First-principles data

Task: estimate the HSE result for NbMoS4 [R3m] (at 1.5 GPa).
Answer: calculated electronic band gap 0.00 eV